Q: What does mBEEF give for Mg2Sc6N (Fm-3m) (remark: doubtful: the average over energy may be far from the value at the Fermi level itself, and can even change the other way)?
A: The density of states N(E) averaged over approximately E_F ± 0.2 eV is 0.848 states/eV per atom.

Task: estimate the HSE12 result for ZnAu2Sn (Pm).
Answer: density of states N(E) averaged over approximately E_F ± 0.2 eV 0.267 states/eV per atom and average v_F 9.985 10⁵ m/s

Task: estimate the optB88-vdW result for Cu4 In1 Zr1 (F-43m).
Answer: density of states N(E) averaged over approximately E_F ± 0.2 eV 0.679 states/eV per atom

Task: estimate the DFT (LDA) result for TiS (titanium monosulphide) (P-6m2).
Answer: density of states N(E) averaged over approximately E_F ± 0.2 eV 0.195 states/eV per atom and average v_F 2.243 10⁵ m/s

Task: estimate the DFT (LDA) result for Ge3 La1 Pt1 (I4mm).
Answer: density of states N(E) averaged over approximately E_F ± 0.2 eV 0.261 states/eV per atom

Q: What does PBEsol+D3(BJ) give for Au1 Bi1 O1 Te1 (Cmme) (external pressure of 3 GPa)?
A: The density of states N(E) averaged over approximately E_F ± 0.2 eV is 0.027 states/eV per atom.

Task: estimate the DFT-PBEsol result for NiAs-type SnCu (applied [0001]–[11-20] shear of +3%).
Answer: density of states N(E) averaged over approximately E_F ± 0.2 eV 0.331 states/eV per atom, average v_F 11.43 10⁵ m/s, strain energy E_s 2.748 meV/atom and shear stress 1.640 GPa

Task: estimate the rMS-RPBEl result for Hf2MnRu (Fm-3m) (on the lattice of Ta2MnRu).
Answer: density of states N(E) averaged over approximately E_F ± 0.2 eV 0.729 states/eV per atom, average v_F 4.537 10⁵ m/s and max. atomic spin moment m_s 0.001 μB